Computed values

thortveitite-type Cd2As2O7 [C2/m] was studied in DFT-PBEsol, where its mean distance from the Cd site to its 6 nearest neighbours equals 2.292 Å.